First-principles data

1. YNi2Sn3 [I4/mmm]: DFT-r2SCAN plasma frequency 4.17 eV, rms Fermi velocity 5.48 ×10⁵ m/s, resistivity times mean free path 16.2 ×10⁻¹⁶ Ω m², lowest plasma frequency 2.80 eV, highest plasma frequency 4.71 eV, resistivity times mean free path along best axis 12.7 ×10⁻¹⁶ Ω m²
2. CuLa3N [#127]: r²SCAN+rVV10 plasma frequency 3.17 eV, rms Fermi velocity 3.63 ×10⁵ m/s, resistivity times mean free path 18.7 ×10⁻¹⁶ Ω m², lowest plasma frequency 2.63 eV, highest plasma frequency 4.03 eV, resistivity times mean free path along best axis 11.6 ×10⁻¹⁶ Ω m²
3. telluronevskite (Bi3Se2Te): r²SCAN+rVV10 plasma frequency 0.40 eV, rms Fermi velocity 3.01 ×10⁵ m/s, lowest plasma frequency 0.09 eV, highest plasma frequency 0.49 eV, resistivity times mean free path along best axis 704 ×10⁻¹⁶ Ω m²
4. Ca3Cu2Sn3 [#63]: DFT-r2SCAN plasma frequency 3.48 eV, rms Fermi velocity 5.67 ×10⁵ m/s, resistivity times mean free path 23.9 ×10⁻¹⁶ Ω m², lowest plasma frequency 2.79 eV, highest plasma frequency 4.27 eV, resistivity times mean free path along best axis 15.2 ×10⁻¹⁶ Ω m²
5. W4Mn3 [P6/mmm]: DFT-r2SCAN plasma frequency 2.43 eV, rms Fermi velocity 2.37 ×10⁵ m/s, resistivity times mean free path 21.8 ×10⁻¹⁶ Ω m², lowest plasma frequency 2.14 eV, highest plasma frequency 2.92 eV, resistivity times mean free path along best axis 18.3 ×10⁻¹⁶ Ω m²
6. TbNi4B [P6/mmm]: DFT-r2SCAN plasma frequency 3.59 eV, rms Fermi velocity 4.13 ×10⁵ m/s, resistivity times mean free path 16.4 ×10⁻¹⁶ Ω m², lowest plasma frequency 2.74 eV, highest plasma frequency 4.87 eV, resistivity times mean free path along best axis 9.31 ×10⁻¹⁶ Ω m²
7. ScCo2Zn4 [I4/mmm]: DFT-r2SCAN plasma frequency 2.38 eV, rms Fermi velocity 2.61 ×10⁵ m/s, resistivity times mean free path 25.0 ×10⁻¹⁶ Ω m², lowest plasma frequency 1.78 eV, highest plasma frequency 2.62 eV, resistivity times mean free path along best axis 21.2 ×10⁻¹⁶ Ω m²
8. CuNi2Pd [#123]: DFT-r2SCAN plasma frequency 6.41 eV, rms Fermi velocity 4.99 ×10⁵ m/s, resistivity times mean free path 7.17 ×10⁻¹⁶ Ω m², lowest plasma frequency 6.35 eV, highest plasma frequency 6.44 eV, resistivity times mean free path along best axis 7.14 ×10⁻¹⁶ Ω m²
9. Zr5H8 [I4/m]: DFT-r2SCAN plasma frequency 3.31 eV, rms Fermi velocity 4.22 ×10⁵ m/s, resistivity times mean free path 19.8 ×10⁻¹⁶ Ω m², lowest plasma frequency 3.17 eV, highest plasma frequency 3.56 eV, resistivity times mean free path along best axis 18.3 ×10⁻¹⁶ Ω m²
10. PtRh5Ta2 [#55]: DFT-r2SCAN plasma frequency 4.78 eV, rms Fermi velocity 4.84 ×10⁵ m/s, resistivity times mean free path 11.2 ×10⁻¹⁶ Ω m², lowest plasma frequency 4.63 eV, highest plasma frequency 4.92 eV, resistivity times mean free path along best axis 10.8 ×10⁻¹⁶ Ω m²
11. CrAu8Zn2 [C2/m]: DFT-r2SCAN plasma frequency 6.17 eV, rms Fermi velocity 9.07 ×10⁵ m/s, resistivity times mean free path 12.3 ×10⁻¹⁶ Ω m², lowest plasma frequency 5.92 eV, highest plasma frequency 6.54 eV, resistivity times mean free path along best axis 11.3 ×10⁻¹⁶ Ω m²
12. BePt [#221]: DFT-r2SCAN plasma frequency 6.89 eV, rms Fermi velocity 6.77 ×10⁵ m/s, resistivity times mean free path 10.2 ×10⁻¹⁶ Ω m²
13. Co3Dy4Ga16 [#123]: DFT-r2SCAN plasma frequency 2.74 eV, rms Fermi velocity 5.65 ×10⁵ m/s, resistivity times mean free path 39.4 ×10⁻¹⁶ Ω m², lowest plasma frequency 1.56 eV, highest plasma frequency 3.17 eV, resistivity times mean free path along best axis 30.2 ×10⁻¹⁶ Ω m²
14. Ru3Ta5 [#65]: DFT-r2SCAN plasma frequency 3.83 eV, rms Fermi velocity 4.26 ×10⁵ m/s, resistivity times mean free path 15.8 ×10⁻¹⁶ Ω m², lowest plasma frequency 3.17 eV, highest plasma frequency 4.18 eV, resistivity times mean free path along best axis 13.4 ×10⁻¹⁶ Ω m²
15. CaNi3Zn2 [#191]: DFT-r2SCAN plasma frequency 4.81 eV, rms Fermi velocity 4.91 ×10⁵ m/s, resistivity times mean free path 11.3 ×10⁻¹⁶ Ω m², lowest plasma frequency 3.27 eV, highest plasma frequency 6.92 eV, resistivity times mean free path along best axis 6.60 ×10⁻¹⁶ Ω m²
16. La3CoGa [C2/m]: DFT-r2SCAN plasma frequency 2.19 eV, rms Fermi velocity 2.63 ×10⁵ m/s, resistivity times mean free path 29.7 ×10⁻¹⁶ Ω m², lowest plasma frequency 1.92 eV, highest plasma frequency 2.58 eV, resistivity times mean free path along best axis 22.1 ×10⁻¹⁶ Ω m²